the (101) intermetallic Ru4CuAl5 surface [P4/m] (11.0 Å thick layer) was studied in vdW-DF2, where its workfunction equals 4.51 eV.
A neutral missing antimony atom (V_Sb) in PtSbS [P2_13] (24-atom supercell) was studied in DFT (r2SCAN), where its DOS near E_F (about ±0.4 eV) equals 0.442 states/eV per atom.
A neutral C interstitial in Mg3IrZn8 [Cm] (36-atom cell, from the pure elements) was studied in DFT (r2SCAN), where its defect formation enthalpy ΔH_f equals 3.02 eV.
Within DFT (PBEsol), the (11-20) surface of MgCd2Zn2Se5 [R3m] (6.2 Å film) is found to have an E_vac − E_CBM of 3.90 eV.
Within DFT (PBEsol), the (110) intermetallic W2IrPt surface [P4/mmm] (3.9 Å thick layer) is found to have a workfunction of 4.71 eV.
Ge substituting for In (next to 4 As) in In2PAs [Pmn21] (1 in 16) was studied in optB88-vdW (remark: doubtful), where its cell spin magnetic moment equals 0.000 μB and its largest local spin magnetic moment μ_spin equals 0.000 μB.
the (100) intermetallic V4Pd surface [Fmmm] (6.1 Å thick layer) was studied in DFT (PBEsol), where its workfunction equals 4.04 eV.
Within hybrid DFT (HSE06), the (110) intermetallic TaMnRuGa surface [F-43m] (8.5 Å thick layer) (remark: doubtful: it includes the strain energy of another functional's geometry) is found to have a γ_surf of 1.30 J/m².
The (10-10) face of Sc2ZrN3 (scandium zirconium nitride) [P-3m1] (8.3 Å thick layer) was studied in DFT (PBEsol), where its γ_surf equals 3.00 J/m².
Within vdW-DF3-opt2, the (101) intermetallic CaZn4Al2 surface [I4/mmm] (8.2 Å thick layer) (remark: doubtful) is found to have a DOS near E_F (about ±0.2 eV) of 0.424 states/eV per atom.
the (11-20) intermetallic CoAuAgSn2 surface [P3m1] (8.7 Å thick layer) was studied in hybrid DFT (HSE06) (remark: doubtful: the cells may differ in a second way, such as a distortion that only some of them made, so their differences needn't come from the stated change), where its workfunction equals 4.32 eV.
Cu substituting for Ni (site 1 of 4) in Ni2InSn [Pmm2] (1 in 12) was studied in r²SCAN+SOC (remark: doubtful: the average over energy may be far from the value at the Fermi level itself, and can even change the other way), where its DOS near E_F (about ±0.4 eV) equals 0.469 states/eV per atom.
The (001) face of ScPd4As2 (scandium palladium arsenide) [P4_2/mnm] (4.0 Å thick layer) was studied in DFT (r2SCAN), where its γ_surf equals 1.15 J/m².
the (001) intermetallic AuCu3Al2 surface [I4_1/amd] (11.5 Å thick layer) was studied in EAM (force field), where its γ_surf equals 1.23 J/m².
Within optPBE-vdW, the (100) surface of WCo2Ni [I-4m2] (5.3 Å film) is found to have a DOS near E_F (about ±0.2 eV) of 1.256 states/eV per atom, a degree of spin polarisation around E_F of -31.72 % and a largest local spin magnetic moment μ_spin of 1.544 μB.
The (110) surface of SrPbSe2 [P4/mmm] (15.4 Å film) was studied in DFT (PBEsol), where its E_vac − E_CBM equals 3.40 eV.